Crystal  Space group  System  Theory  Result
ZrRhCu  Cmcm  (021) surface  r2SCAN  work function 3.49 eV
ScMg3Au2  Pmc2_1  -  r2SCAN  calculated band gap 0.00 eV